First-principles data

When the arsenic–nitrogen complex (As_Si–N_i) in diamond cubic silicon (Fd-3m, #227) (charge +1, spin 1/2, about C1 symmetry, nucleus: Si with 4 Si at 2.33 to 2.36 Å, 3.72 Å from the atom with the most spin, the lower in isotropic coupling's size of 2 such) is calculated with PBEsol on HSE06 geometries (remark: this charge is never the stable one), the net spin on the atom (in its Voronoi cell) is 0.028 electrons. When a phosphorus-on-silicon substitution (P_Si) in beta-silicon nitride (charge 0, spin 1/2, about C1 symmetry, nucleus: Si with 4 N at 1.72 to 1.74 Å, 3.13 Å from the atom with the most spin) is calculated with hybrid DFT (HSE06) (remark: this charge is never the stable one), the net spin on the atom (in its Voronoi cell) is 0.029 electrons, the net s spin on the atom (in its PAW sphere) is 0.010 electrons, the net p spin on the atom (in its PAW sphere) is 0.014 electrons and the net d spin on the atom (in its PAW sphere) is 0.002 electrons. We ran DD-PBE0 on HSE06 geometries on a vacancy of Hf next to a vacancy of O in HfO2 (Pca21) (charge -3, spin 1/2, on the O site with 3 Hf at a mean 2.10 Å, about C1 symmetry, nucleus: Hf with 6 O at 2.02 to 2.24 Å, with the most spin) (remark: the electron may be partly the host's own) and found that its net spin on the atom (in its Voronoi cell) is 0.325 electrons. When a carbon interstitial (C_i) in 4H-silicon carbide (4H polytype, charge -1, spin 1/2, about Cs symmetry, nucleus: Si with 4 C at 1.78 to 1.90 Å, 2.53 Å from the atom with the most spin, mean of 2 alike) is calculated with r2SCAN on HSE06 geometries, the net spin on the atom (in its Voronoi cell) is 0.034 electrons. We ran r2SCAN on HSE06 geometries on the oxygen–vacancy complex (O_As–v_Ga) in zinc-blende gallium arsenide (charge 0, spin 1, about Cs symmetry, nucleus: Ga with 4 As at 2.44 to 2.47 Å, 2.44 Å from the atom with the most spin, mean of 2 alike) and found that its net spin on the atom (in its Voronoi cell) is 0.009 electrons. When the vacancy–lithium complex (v_Si–Li_i) in alpha-quartz silica (charge -2, spin 1/2, about C1 symmetry, nucleus: Si with 4 O at 1.60 to 1.64 Å, 1.6 Å from the atom with the most spin) is calculated with hybrid DFT (HSE06) (remark: HSE06, which gave the structure, may spread the hole too far), the net spin on the atom (in its Voronoi cell) is 0.003 electrons, the net s spin on the atom (in its PAW sphere) is -0.003 electrons, the net p spin on the atom (in its PAW sphere) is -0.003 electrons and the net d spin on the atom (in its PAW sphere) is 0.006 electrons. We ran DD-PBE0 on HSE06 geometries on a silicon-on-tin substitution (Si_Sn) in rutile tin dioxide (P42/mnm, #136) (charge +1, spin 1/2, about C2v symmetry, nucleus: Sn with 6 O at 2.03 to 2.24 Å, 2.24 Å from the atom with the most spin, mean of 2 alike) and found that its net spin on the atom (in its Voronoi cell) is -0.006 electrons. When a missing silicon atom (v_Si) in zinc-blende Si0.5Ge0.5 (an ordered alloy, charge -3, spin 1/2, about C2v symmetry, nucleus: Si with 4 Ge at 2.40 to 2.42 Å, 6.32 Å from the atom with the most spin, mean of 2 alike) is calculated with DD-PBE0 on HSE06 geometries, the net spin on the atom (in its Voronoi cell) is 0.016 electrons. We ran PBEsol on HSE06 geometries on hydrogen in an interstitial position (H_i) in m-zirconia (charge 0, spin 1/2, about C1 symmetry, nucleus: Zr with 7 O at 2.08 to 2.26 Å, 3.24 Å from the atom with the most spin) (remark: this charge is never the stable one) and found that its net spin on the atom (in its Voronoi cell) is 0.133 electrons. We ran DD-PBE0 on HSE06 geometries on a phosphorus interstitial (P_i) in zinc-blende indium phosphide (charge 0, spin 1/2, about Cs symmetry, nucleus: P with 1 P at 2.13 Å and 3 In at 2.45 to 2.94 Å, part of the defect and with the most spin) and found that its net spin on the atom (in its Voronoi cell) is 0.532 electrons. When F on O's site next to a vacancy of O in α-Al2O3 (R-3c) (charge 0, spin 1/2, about C1 symmetry, nucleus: F with 3 Al at 1.77 to 2.07 Å, part of the defect, 2.53 Å from the atom with the most spin) is calculated with hybrid DFT (HSE06), the net spin on the atom (in its Voronoi cell) is 0.087 electrons, the net s spin on the atom (in its PAW sphere) is 0.011 electrons and the net p spin on the atom (in its PAW sphere) is 0.029 electrons. We ran r2SCAN on HSE06 geometries on a missing nitrogen atom (v_N) in sinoite (disilicon dinitride oxide) (charge 0, spin 1/2, about C1 symmetry, nucleus: Si with 1 O at 1.65 Å and 2 N at 1.77 Å, 2.77 Å from the atom with the most spin) (remark: a lower, rearranged state exists; the state is in doubt) and found that its net spin on the atom (in its Voronoi cell) is 0.112 electrons. We ran DD-PBE0 on HSE06 geometries on N on O's site next to a vacancy of O in HfSiO4 (I41/amd) (charge +2, spin 1/2, about Cs symmetry, nucleus: Hf with 6 O at 2.00 to 2.21 Å and 1 N at 2.26 Å, 2.26 Å from the atom with the most spin) and found that its net spin on the atom (in its Voronoi cell) is -0.012 electrons. We ran PBEsol on HSE06 geometries on the iron–vacancy complex (Fe_Ga–v_N) in hexagonal gallium nitride (charge +3, spin 5/2, about C3v symmetry, nucleus: Fe with 4 N at 1.90 to 2.33 Å and 3 Ga at 2.71 Å, part of the defect and with the most spin) and found that its net spin on the atom (in its Voronoi cell) is 3.742 electrons. We ran DD-PBE0 on HSE06 geometries on a copper-on-indium substitution (Cu_In) in cubic indium oxide (charge 0, spin 1, on the In site with 6 O at a mean 2.18 Å, about S6 symmetry, nucleus: In with 6 O at 2.14 to 2.23 Å, 6.36 Å from the atom with the most spin, mean of 6 alike) and found that its net spin on the atom (in its Voronoi cell) is 0.000 electrons.